DFT results

At the r2SCAN+rVV10 level, the band of the Si-H stretch of SiH bonded to three Si (one mode per cell) at the reacting site before the step Si-H* + HfCl4 → Si-HfCl3* + HCl on H-passivated Si(100)-2×1 surface made up of H–Si–Si–H dimers (lateral cell size 1.2 nm²) shows an avg. bond length (stretching bonds) of 1.493 Å and a k∥ (Cartesian, interatomic, along the bond) of 16.1 eV/Å².
According to r2SCAN+rVV10 on rescaled r2SCAN geometries, F trapped at a vacancy of Ru in RuSi (Pm-3m) (remark: not checked against measurements) has a common logarithm of the vacancy content per matrix atom that puts half of the F in F–vacancy complexes at 100 °C of -39.6, a common logarithm of the vacancy content per matrix atom that puts half of the F in F–vacancy complexes at 400 °C of -22.6 and a common logarithm of the vacancy content per matrix atom that puts half of the F in F–vacancy complexes at 800 °C of -14.8.
According to CCSD(T)//PBE0-D3(BJ), the gas-phase reaction Sr(OiPr)2 → Sr(OiPr) + OiPr (remark: not checked against measurements) has a bond dissociation energy at 298 K (as an enthalpy) of 392.2 kJ/mol.
At the r2SCAN+rVV10//rev-vdW-DF2 level, HCO on the (111) surface of copper (remark: the same calculation in rev-vdW-DF2 missed its lab check) shows a formation energy taking CH4(g), H2O(g) and H2(g) as reference states of 2.57 eV.
According to LC-ωPBE-D3(BJ)/SMD//B3LYP-D4, the aqueous cleavage of the Si-P bond of SiH2(OH)-PH2 (a cluster model of phosphorus-doped silicon) by water (extra explicit H2O: 3, medium: pure water, mechanism: associative) (remark: this method missed its lab check) has a Gibbs energy of activation at 25 °C taken as the largest increase from the reactants or any preceding minimum of 96.6 kJ/mol and a log₁₀(k_TST/s⁻¹) per bond (pure H₂O, 25 °C) of -4.1.
At the rev-vdW-DF2 level, a layer of surface-bound CHC on (010)-oriented NiSi with nickel–silicon termination (unit cell with b < a < c) (simulation cell of 1.16 nm² in the surface plane) (remark: the surface itself rearranges) shows a φ (coverage 6.1 nm⁻²) of 4.12 eV, a mean net charge per adsorbate from Bader analysis, coverage 6.1 per nm² of -1.62 e, a φ (coverage 6.9 nm⁻²) of 4.03 eV, a mean net charge per adsorbate from Bader analysis, coverage 6.9 per nm² of -1.59 e, a φ (coverage 8.7 nm⁻²) of 3.88 eV and a mean net charge per adsorbate from Bader analysis, coverage 8.7 per nm² of -1.39 e.
At the r2SCAN+rVV10 level, ethanol adsorbed on clean W(110) (undissociated, 0.88 molecules/nm²) shows a surface preparation energy (distortion to the adsorption geometry) of 0.11 eV, an E(adsorbate in adsorbed geometry) − E(relaxed free adsorbate) of 0.05 eV, an E_int between the deformed adsorbate and surface of -1.30 eV and a dispersion component of the adsorption energy from the nonlocal correlation functional of -0.31 eV.
According to r2SCAN + T-matrix and Boltzmann transport, a Fe_Si center in β-Si3N4 (charge state -2, 4 unpaired electrons, free-carrier scattering neglected, defect concentration 1 × 10²⁰ cm⁻³, directionally averaged) (remark: this method missed its lab check on dopants that give free carriers; the defect's scattering is probably a little low; leaves out scattering by the defect's spin or reorientation; may not be converged in the phonon mesh; this method makes the pure crystal's conductivity far too high) has a lattice thermal conductivity at 300 K with a boundary scattering length of 20 nm of 16.0 W/(m·K), a lattice thermal conductivity at 300 K with a boundary scattering length of 100 nm of 27.1 W/(m·K) and a lattice thermal conductivity at 300 K with a boundary scattering length of 1000 nm of 41.0 W/(m·K).
According to rev-vdW-DF2, surface decomposition of SiI3N(CH3)2* to SiI2N(CH3)2* + I* on the Si termination of tetragonal-phase WSi2(112) has a d(Si–I) at the transition state for the bond being cleaved of 2.83 Å, a transition-state imaginary-mode wavenumber with immobile slab atoms, sign dropped of 50 cm-1, a Bader charge on the adsorbate in the transition state (net) of -0.57 e and a ZPE(TS) − ZPE(reactant state) of -0.03 eV.
According to HSE06 ΔSCF on r2SCAN+rVV10 geometries, an O atom (bonded to C; one of 5 alike) of intact adsorbed Mo(CO)6 on bare amorphous InGaZnO4 (coverage 0.86 per nm²) (remark: not checked against measurements; one small patch, and a learned potential made the glass) has a core-level O 1s binding-energy shift (relative to O bonded to C in gaseous hexacarbonylmolybdenum) of -0.06 eV.
According to r2SCAN+rVV10, the etch step PF3(g) → F (on 1 Ga) + PF2 (on 1 Ga and 1 N) (PF3 breaking its P-F bond) on bare (10-10)-oriented GaN substrate (periodic slab with a lateral area of 0.99 nm²) (remark: the path starts from an adduct; the saddle covers only a later part of the step) has a change in zero-point energy from the adsorbed reactant to the transition state of -0.01 eV.
At the DFT-r2SCAN level, Ni2 Si1 (Pnma) (remark: not checked against measurements) shows a ballistic conductance per cross-sectional area of the bulk crystal for [001] transport at 300 K of 0.604 ×10¹⁵ S/m².
According to B2GP-PLYP-D3(BJ)//ωB97X-D3(BJ), the gas-phase ion-pair formation e⁻ + AlMe(OH)2 → Al(OH)2⁺ + CH3⁻ + e⁻ (remark: not checked against measurements; a structure keeps a stray imaginary mode) has a thermodynamic threshold (T = 0 K) of 10.80 eV.
At the r2SCAN+rVV10 level, zirconium ad-atom on a single freestanding sheet of 2H-phase WS2 (remark: such values missed their lab check) shows a (+/2+) CTL above the VBM of 0.10 eV, a (+/2+) CTL below the CBM of 1.87 eV and a vacuum-referenced (+2/+1) charge transition level of -5.85 eV.
At the HSE06 ΔSCF on r2SCAN+rVV10 geometries level, a surface Al atom (bonded to 3 O, and to I of the adsorbate; 0.5 Å above the adsorbate-free surface's top heavy atom) beside reacted HI (split into I (on Al) and H (on O)) on clean α-Al2O3(0001) (surface coverage 0.73 nm⁻²) (remark: its lab check passed, but had no case like this; its calibration, in a metal, may not carry over; other products may be lower) shows an EB(Al 2p3/2) (adsorbate-free surface E_vac = 0, calibrated to one experimental line) of 78.55 eV.
According to ωB97M(2) with measured sublimation enthalpies and rev-vdW-DF2's formation energy of the solid, the reaction 13 Al(CH3CH(CH2)CH3)3(g) + 3 TiF4(g) → Ti3Al(s) + 12 Al(CH3CH(CH2)CH3)2F(g) + 15/2 CH3CH(CH3)CH3(g) + 15/2 CH3C(CH2)CH3(g) (remark: the same calculation in ωB97M-V missed its lab check) has an enthalpy of reaction at 298 K of -2.29 eV.
At the harmonic transition-state theory on optB88-vdW//rev-vdW-DF2 level, the reaction Rh(MeCp)(chd)* + O* → Rh(chd)* + cyclo[C(CH3)(O)CHCHCHCH]* on Rh(211) (chd: 1,3-cyclohexadiene) (remark: the same calculation in rev-vdW-DF2 missed its lab check on barriers; the barrier may be too low, as DFT didn't follow the whole path; only an estimate, as no saddle converged) shows a log10(kf/s⁻¹) at 200 °C, per site at unit coverages of 0.3, a log10(kf/s⁻¹) at 300 °C, per site at unit coverages of 2.5, a log10(kf/s⁻¹) at 400 °C, per site at unit coverages of 4.1 and a log10 of the reverse rate constant in s⁻¹ at 300 °C, per site at unit coverages of -6.2.
According to PBEsol on HSE06 geometries, a Vac_O center in rutile (TiO2) (charge 0, spin 1, about C1 symmetry, nucleus: O with 3 Ti at 1.88 to 1.98 Å, 5.8 Å from the atom with the most spin) (remark: the sign means little, as η is near 1) has a CQ(¹⁷O) of 0.82 MHz.
According to PBEsol ΔSCF on r2SCAN geometries, the Vac_O–Mg_Si complex in alpha-quartz SiO2 (P3221) (charge -2, atom: O with 1 Si at 1.55 Å and 1 Mg at 1.90 Å, 1.9 Å from the defect) (remark: such values missed their lab check) has an O 1s XPS chemical shift relative to the defect-free host of -4.23 eV.
At the B2GP-PLYP-D3(BJ)//ωB97X-D3(BJ) level, the gas-phase dissociative ionization e⁻ + BH2Me → BHMe⁺ + H + 2 e⁻ (remark: not checked against measurements) shows a thermodynamic threshold (T = 0 K) of 11.30 eV.
According to ωB97M-V without VV10//ωB97X-D3(BJ), gaseous SiH3(OH) (name: silanol) (remark: not checked against measurements) has an isotropic static electronic polarizability of 4.88 Å^3.
At the optB88-vdW//rev-vdW-DF2 level, Ru(Me-amd)2(CO)2 adsorbed on Ru(10-15) (Me-amd: N,N'-dimethylacetamidinate) (remark: the same calculation in rev-vdW-DF2 missed its lab check on binding energies; some starts fell apart, so it may be short-lived) shows a harmonic Gibbs free energy of adsorption at 10 Pa and 200 °C of -3.51 eV, a harmonic Gibbs free energy of adsorption at 10 Pa and 300 °C of -3.08 eV and a harmonic Gibbs free energy of adsorption at 10 Pa and 400 °C of -2.65 eV.
At the DFT-r2SCAN level, two H sitting in one O vacancy of amorphous In-Ga-Zn oxide having In:Ga:Zn = 3:1:1 (per-site values, averaged) (remark: a learned potential made the glass; not checked against measurements) shows a reaction energy per H for filling the vacancy from H2 gas (negative = favorable), charge state 0 when empty and 0 when filled, Fermi level at the CBM of 0.20 eV and a reaction energy per H for filling the vacancy from H2 gas (negative = favorable), charge state +2 when empty and 0 when filled, Fermi level at the CBM of 0.53 eV.
At the r2SCAN+rVV10//rev-vdW-DF2 level, the dissociation of adsorbed CoH(PF3)2 into adsorbed CoH(PF3) and PF3 on the Si-terminated CoSi2(111) surface (remark: this method puts whole depositions too far uphill) shows a ΔE of reaction with adsorbates at infinite separation of -0.96 eV.
At the rev-vdW-DF2 level, the reaction cyclo[CH(O)CHCHCHCH]* → (Cp)* + O* on Mo(321) (remark: not checked against measurements) shows a ΔE of reaction with adsorbates at infinite separation of -1.87 eV.
According to ωB97M-V//r2SCAN+rVV10, N2O/bixbyite-In2O3(111) (clean surface) (undissociated, 0.56 molecules/nm²) has an adsorption energy (negative if bound) of -0.54 eV.
According to CCSD(T)//PBE0-D3(BJ), the gas-phase reaction S(OMe)2 → SH(OMe) + HCHO (remark: not checked against measurements) has a one-step enthalpic barrier at 298 K of 324.0 kJ/mol.
According to DFT-r2SCAN, a (110)-oriented surface of Al2 Au1 (Fm-3m) (fluorite structure, 17.0 Å thick slab, relaxed (1×1) surface cell, cleaved between atomic planes 2.12 Å apart, Au/Al-terminated on both sides, Au atom 0.05 Å below the topmost atom) has a vertical shift from the bulk lattice site (positive towards the vacuum) of -0.06 Å, an in-plane displacement from the bulk position of 0.00 Å, a net Bader charge of -2.73 e and a minimum Au-Al distance of 2.565 Å.
According to r2SCAN with a full core hole, an O atom (neighbours Zn at 1.95 Å (which has 4 O), Zn at 2.01 Å (4 O), Zn at 2.01 Å (3 O), In at 2.08 Å (5 O); 2.77 Å from the defect) at an O vacancy (charge 0; the missing O was bonded to 1 In and 3 Zn; nearest metals Zn at 1.6 Å, Zn at 1.8 Å, In at 1.9 Å, Zn at 3.1 Å and Zn at 3.2 Å) in In-Zn-O in the amorphous phase (In:Zn at. ratio 1:3) (remark: such values missed their lab check; a learned potential made the glass; it may ionize in a larger cell) has an O K-edge absorption onset shift relative to the same atom without the defect of -0.08 eV and an O K-edge absorption centroid shift relative to the same atom without the defect of 0.02 eV.
At the transition-state theory on rev-vdW-DF2//r2SCAN+rVV10 (no better than guessing on published processes) level, the initial uptake of HfCl4 after the inhibitor dichlorodimethylsilane (100 Pa; a layer with a one-molecule gap in each cell wherever it stays) on pristine W(110) compared with an amorphous Si3N4 surface carrying 4.3 NH2 and 4.3 NH groups per nm² (p_precursor = 10 Pa) (remark: this method missed its lab check on sticking probabilities; first steps on ideal surfaces, not a film's selectivity; one patch of a glass that a learned potential made; the slab has a lower form; this approach missed its lab check on selectivity; uptake on Si3N4 is rough; uptake on W(110) may be too high) shows a log10(R_W(110)/R_Si3N4) for uptake at 250 °C of 3.0 and a log10(R_W(110)/R_Si3N4) for uptake at 350 °C of 3.2.
According to ωB97M-V/SMD//B3LYP-D4, the aqueous oxidation of the Si-Si bond of SiH(OSiH3)2-SiH3 (a cluster model of silicon's native oxide) by HO2⁻ (3 further explicit waters, etchant at 1 mol/L, multistep oxidation) (remark: this method missed its lab check) has a Gibbs energy of activation at 25 °C taken as the largest increase from the reactants or any preceding minimum of 34.6 kJ/mol and a lg(k/s⁻¹) per bond from Eyring theory at 25 °C and c(etchant) = 1 mol/L of 6.7.
According to ωB97M-V//PBE0-D3(BJ), gaseous NCl2 has an electronic ground-state spin multiplicity of 2.